First-principles data

1. Pb2SnS2Te (No. 156), (11-20)-oriented surface, d_slab = 4.3 Å: GGA-PBE electron affinity 3.28 eV
2. AgTlSe (No. 62), (010)-oriented surface, d_slab = 11.5 Å: GGA-PBEsol electron affinity 3.86 eV
3. MnSb2F12, atomically thin sheet: PBEsol+U electron affinity 5.91 eV
4. PbZrBr6 (No. 149), atomically thin sheet, 1L: r²SCAN+D3(BJ) electron affinity 4.20 eV